First-principles data

Crystal, Symmetry, System, Method, Mean density of states in a window of roughly ±0.4 eV centred on EF [states/eV per atom]
AlZr₃C, "Cmcm, #63", -, r2SCAN+SOC, 0.641
Al₃Ti, "I4/mmm, #139", "Au-for-Al substitution (AuAl) (site 5 of 5), Au doping level: 2.08%", hybrid DFT (HSE06), 0.303
Al₄AuPt₃Y₂, "P4̄m2, #115", "neutral vacant Al site (VAl) (site 1 of 3), supercell of 30 atoms", DFT (r2SCAN), 0.540
Ru2Cl5I, Amm2, "neutral Xe interstitial, 32-atom cell", r2SCAN+rVV10, 0.562